Ta3Nb2Au in P4/mmm by HSE (remark: doubtful: it includes the strain energy of another functional's geometry) -> heat of formation -0.04 eV/atom
ScInW₂O₈ in P-3m1, No. 164, V_O⁰ center (1-fold site), 36-atom host supercell, chemical potentials taken from the elemental phases by HSE -> formation energy E_f 4.62 eV
CsHg₂GaSe₄ in I222, No. 23 by DFT-LDA -> reciprocal of the direction-averaged inverse hole effective mass 1.468 m0
Ni₃Si in Pm-3m, No. 221, Na_Si center, substitution level 1/8 by HSE (remark: doubtful) -> total spin moment ms of the cell 5.863 μ_B
Ni₃Si₄ in C2/m, No. 12 by GGA-PBEsol -> DOS within ~0.4 eV of EF 0.320 states/eV per atom
Sc₄As₃Te in P6₃/mmc, No. 194, P_As center (site 1 of 2), substitution level 1/18 by r²SCAN -> DOS within ~0.4 eV of EF 0.306 states/eV per atom
InSbSeTe₂ in R-3m, No. 166, nanosheet, 1 ML by r²SCAN+rVV10 (remark: doubtful: it includes the strain energy of another functional's geometry) -> heat of formation -0.27 eV/atom
ZrTaIr₂(110) surface in P4/mmm, No. 123, slab thickness = 8.4 Å by optB88-vdW -> DOS within ~0.2 eV of EF 0.909 states/eV per atom